DFT results

With PET-OMAD-S (machine-learned potential), we obtain for ordered PtRuGe0.5Si1.5 (Pm, No. 6) (-3% biaxial strain in the (001) plane) an energy relative to the unstrained cell of 27.65 meV/atom and a mean in-plane stress, positive in tension of -10.88 GPa.
Calculations on Mo4Ti4C5 (Cm, No. 8) (+2% biaxial strain in the (010) plane, other dimensions held) with PET-OMAD-S (machine-learned potential) yield an energy relative to the unstrained cell of 14.24 meV/atom and a mean in-plane stress, positive in tension of 9.112 GPa.
Calculations on ScAlGa2N4 (Pm) (+5.4% shear strain between [001] and [100]) with PBEsol yield an energy relative to the unstrained cell of 8.367 meV/atom and a shear stress of 4.169 GPa.
With r2SCAN+D4, we obtain for BiSbSTe2 (R3m, No. 160) (-1% biaxial strain in the (0001) plane) an energy relative to the unstrained cell of 1.619 meV/atom and a mean in-plane stress, positive in tension of -0.845 GPa.
With LDA, we obtain for ordered Ge0.5Sn0.5S0.5Se0.5 (R3m, No. 160) (-1% biaxial strain in the (0001) plane) an energy relative to the unstrained cell of 1.357 meV/atom and a mean in-plane stress, positive in tension of -0.975 GPa.
With SevenNet-l3i5 (machine-learned potential), we obtain for Pd2LaGe2 (I4/mmm, No. 139) (-3% uniaxial strain along [001]) an energy relative to the unstrained cell of 2.929 meV/atom and a uniaxial stress, positive in tension of -1.552 GPa.
With SevenNet-0 (machine-learned potential), we obtain for VHfO4 (Cmmm, No. 65) (+1.6% uniaxial strain along [100]) an energy relative to the unstrained cell of 2.732 meV/atom and a uniaxial stress, positive in tension of 4.580 GPa.
Calculations on ordered Hg0.5Zn0.5Se0.25S0.25Te0.5 (P3m1, No. 156) (-3% uniaxial strain along [0001]) with PBEsol yield an energy relative to the unstrained cell of 6.257 meV/atom and a uniaxial stress, positive in tension of -2.352 GPa.